With r²SCAN, we obtain for monoclinic Ni₆PtB₃ (P2₁/m) an absorption of a small sphere in water (400 to 700 nm) of 17 μm²/μm³ and an absorption of a small sphere in water (700 to 1350 nm) of 4.7 μm²/μm³. Calculations on tetragonal V₂CuAu (P4mm) with r²SCAN yield an absorption of a small sphere in water (400 to 700 nm) of 9.9 μm²/μm³ and an absorption of a small sphere in water (700 to 1350 nm) of 2.8 μm²/μm³. With r²SCAN, we obtain for Nb2MoRu (P4/mmm) an absorption of a small sphere in water (400 to 700 nm) of 8.9 μm²/μm³ and an absorption of a small sphere in water (700 to 1350 nm) of 2.4 μm²/μm³. Calculations on orthorhombic HfSb (Cmcm) with r²SCAN yield an absorption of a small sphere in water (400 to 700 nm) of 12 μm²/μm³ and an absorption of a small sphere in water (700 to 1350 nm) of 4.2 μm²/μm³. With r²SCAN, we obtain for orthorhombic Sc₂Zn₄Al₃ (Cmce) an absorption of a small sphere in water (400 to 700 nm) of 14 μm²/μm³ and an absorption of a small sphere in water (700 to 1350 nm) of 4.7 μm²/μm³. Calculations on hexagonal KMo₃Se₃ (P6₃/m) with r²SCAN yield an absorption of a small sphere in water (400 to 700 nm) of 5.6 μm²/μm³ and an absorption of a small sphere in water (700 to 1350 nm) of 1.0 μm²/μm³. Calculations on tetragonal ordered Pd₃In₀.₇₅Al₀.₂₅ (P4/mmm) with r²SCAN yield an absorption of a small sphere in water (400 to 700 nm) of 16 μm²/μm³ and an absorption of a small sphere in water (700 to 1350 nm) of 4.7 μm²/μm³. Calculations on MgRhSb (F-43m) with r²SCAN yield an absorption of a small sphere in water (400 to 700 nm) of 40 μm²/μm³ and an absorption of a small sphere in water (700 to 1350 nm) of 6.7 μm²/μm³. Calculations on rhombohedral Zr₂CoAl₃ (R-3m) with r²SCAN yield an absorption of a small sphere in water (400 to 700 nm) of 15 μm²/μm³ and an absorption of a small sphere in water (700 to 1350 nm) of 5.1 μm²/μm³. With r²SCAN, we obtain for orthorhombic UBC (Cmcm) an absorption of a small sphere in water (400 to 700 nm) of 15 μm²/μm³ and an absorption of a small sphere in water (700 to 1350 nm) of 4.2 μm²/μm³. With r²SCAN, we obtain for tetragonal ZrTa₂Pd₉ (I4/mmm) an absorption of a small sphere in water (400 to 700 nm) of 7.0 μm²/μm³ and an absorption of a small sphere in water (700 to 1350 nm) of 3.5 μm²/μm³. With r²SCAN+rVV10, we obtain for Nb2NiTe2Se4 (C2/m) an absorption of a small sphere in water (400 to 700 nm) of 11 μm²/μm³ and an absorption of a small sphere in water (700 to 1350 nm) of 4.4 μm²/μm³.